hydrogen at the Σ5 [001](210) symmetrical tilt grain boundary in fcc aluminum, interstitial solute, N/A = 1.12 nm⁻² / r2SCAN meta-GGA / shortest H-Al distance: 1.77 Å / expansion normal to the boundary, relative to the clean one: 0.04 Å